DFT (r2SCAN) predicts that substitutional carbon (C_O) near the interface in an amorphous HfO2-on-InGa3Zn2O8 stack, both layers amorphous (distance from interface 1 into the amorphous InGa3Zn2O8: 1.9 Å) (remark: one site in one model; shallow levels aren't counted; includes a wider rearrangement of the stack) has a stable charge across the gap of amorphous InGa3Zn2O8 of 6 e.